Simulation summary

optB88-vdW//rev-vdW-DF2 gives the reaction 5 AlH3(N(CH3)3)(g) + 2 NiCp(NO)(g) → Ni2Al3(s) + 2 AlCp(g) + 5 N(CH3)3(g) + 5/2 H2(g) + 2 NH3(g) + 2 H2O(g) (remark: this method missed its lab check, putting depositions too far uphill) an electronic reaction energy of -7.18 eV, a reaction free energy with each gas at 1 bar (200 °C) of -10.63 eV, a reaction free energy with each gas at 1 bar (300 °C) of -11.45 eV and a reaction free energy with each gas at 1 bar (400 °C) of -12.28 eV. HSE06 predicts that a vacant N site near the interface of Si3N4 on both polar faces of Al0.25Ga0.75N (1.4 Å into the amorphous Si3N4 from interface 2, the N face, (000-1), of Al0.25Ga0.75N against Si3N4, total charge +1, reaction: the N vacancy + H2 → 2 H on its cations) (remark: one path at one site in one model; the bonds that change differ from those named; not checked against measurements) has a reverse barrier of 1.17 eV. r²SCAN predicts that an O atom (bonded to 1 Ga and 3 Zn; 3.08 Å from the defect) at an O vacancy with one H 2.5 Å away (charge -1; as H on metal; the missing O was bonded to 1 Ga and 2 Zn; the metals nearest to the vacant site are Ga at 1.6 Å, Zn at 1.7 Å, Zn at 2.2 Å, Ga at 2.9 Å and Ga at 3.3 Å) in amorphous oxide of Ga and Zn in the atomic ratio 1:1 (remark: such values missed their lab check; a learned potential made the glass; metals trap two of the electrons) has a quadrupole coupling C_Q of ¹⁷O of 1.90 MHz and a field-gradient asymmetry η of 0.89. HSE06 gives nitrogen substituting for oxygen in B-tantalum(V) oxide in C2/c, monoclinic (Wyckoff position 8f, coordinated by 2 Ta at 1.92 Å on average) (remark: an unsure finite-size correction; the host's gap is unsure; not checked against measurements) a transition level above valence band (+5/+4) of 2.12 eV and a transition level below conduction band (+5/+4) of 2.63 eV. PBEsol predicts that a 5-atom W cluster on the bare RuAl(110) surface (lowest in energy among the heaped or upright isomers) has a shortest W-W distance within the cluster of 2.49 Å, a shortest distance to a surface Ru atom of 2.48 Å, a net Bader charge on the cluster of 0.13 e, a net Hirshfeld spin moment on the cluster of 0.0 μB and an adhesion energy against the free cluster frozen in this shape (positive if bound) of 17.62 eV. PBEsol (partly with r²SCAN force constants) + T-matrix and Boltzmann transport gives the platinum interstitial in beta-silicon nitride in P63/m, hexagonal (neutral defects, 1 × 10²⁰ cm⁻³, directionally averaged) (remark: the same calculation in r2SCAN missed its lab check; may not be converged in the phonon mesh; the change in the bonds probably reaches beyond the atoms calculated; this method makes the pure crystal's conductivity far too high; a defect's relative effect may be much too large) a reduction of the lattice thermal conductivity at 300 K of 50 %. binary-encounter-Bethe (BEB) theory on G0W0 levels//ωB97X-D3(BJ) predicts that gaseous OsF4 (name: osmium tetrafluoride) (remark: not checked against measurements; a ground state's spin is unsure) has a peak total electron-impact ionization cross section of 9.53 Å² and an electron energy at the peak of the ionization cross section of 110 eV. PBEsol ΔSCF on r²SCAN+rVV10 geometries predicts that an N atom (in a molecule with no bond to the surface; bonded to 3 C; one of 2 alike) of intact adsorbed 1,3-dimethylimidazol-2-ylidene on hydroxylated alpha-phase Al2O3 (0001) with 15.3 × 10¹⁴ bridging OH groups per cm² (adsorbate coverage of 0.73 per nm²) (remark: not checked against measurements) has a core-level N 1s binding-energy shift (relative to N bonded to 3 C in gaseous IMe) of -0.30 eV. PW6B95-D3(BJ)//ωB97X-D3(BJ) gives the gas-phase AlH(CH3)2 + SiF4 ligand-exchange product complex before dissociation into AlH(CH3)F and SiF3CH3 (calculated as a singlet) (remark: not checked against measurements) an enthalpy at 298 K relative to the separated reactants of -113.8 kJ/mol. r²SCAN+rVV10 gives the band of the Hf-Cl stretch of Cl bonded to Hf (the higher in wavenumber of 2 such; one mode per cell) at the reacting site after the step HfCl4 → HfCl3* + Cl* on bare (110) surface of InAs (supercell cross-section 1.6 nm²) (remark: noisy force constants; the product may have lower forms) a Cartesian force constant between the bond's two atoms (along the bond) of 17.5 eV/Å². r²SCAN+rVV10 gives a tetragonal P4mm BaTiO3(001) ferroelectric capacitor with Pt(001) electrodes under short-circuit boundary conditions (BaO-terminated film, 17 cation planes, fcc Pt electrodes clamped to the film lattice, abrupt monodomain model, top interface with a full layer of Sr on the outermost cation sites, polarization pointing into the top interface) (remark: the same calculation in HSE06 missed its lab check) an electron barrier (interface that the polarization points away from) of 0.68 eV, an electron barrier (interface that the polarization points toward) of 0.57 eV, a hole barrier (interface that the polarization points away from) of 1.55 eV and a hole barrier (interface that the polarization points toward) of 1.66 eV. HISS predicts that an O vacancy near the interface of amorphous Al2O3 on bixbyite In2O3(001) (7.2 Å into the bixbyite In2O3 from interface 2, at a site bonded to 4 In) (remark: one site in one model; the same calculation in HSE06 missed its lab check) has an effective correlation energy U (charge +1) of 0.01 eV. r²SCAN+rVV10 gives an AP-stacked bilayer of GaSe-structured GaTe with the AbbA BaaB stacking sequence (stacking sequence read from the bottom up, capital letters denote anions) an interlayer spacing between the facing atomic planes of 3.570 Å, an interlayer shear mode of rigid layers of 11.7 cm-1 and an interlayer breathing mode of rigid layers of 21.5 cm-1. optB88-vdW//rev-vdW-DF2 predicts that the reaction Ru(acac)3* → Ru(CH3C(O)CHC(CH2)O)(acac)2* + H* on Ru(0001) precovered with 5.7 CO per nm² (1.59 nm² cell, acac: acetylacetonate) (remark: the same calculation in rev-vdW-DF2 missed its lab check on clean surfaces' barriers; any barrier to entering the layer is left out) has an energy of the transition state relative to the gas-phase reactant of -2.64 eV. LC-ωPBE-D3(BJ)/SMD//B3LYP-D4 gives the aq. reaction producing H2O + GeH2F(OSiH3) from H2O2 + GeH2F(SiH3) (non-ionized species at 1 mol·L⁻¹ in pure water, solvent not modeled explicitly) (remark: checked against only a few measurements) a Gibbs energy of reaction at 25 °C of -440.6 kJ/mol. r²SCAN on HSE06 geometries predicts that the yttrium–yttrium complex (Y(Zr)–Y(Zr)) in zircon (ZrSiO4) (charge -1, spin 1/2, about Cs symmetry, nucleus: Si with 4 O at 1.58 to 1.68 Å, 1.68 Å from the atom with the most spin) (remark: the isotropic part lacks core polarization) has an isotropic ²⁹Si hyperfine coupling a of 26.2 MHz and an axial ²⁹Si hyperfine coupling b (A∥ = a + 2b) of -0.68 MHz.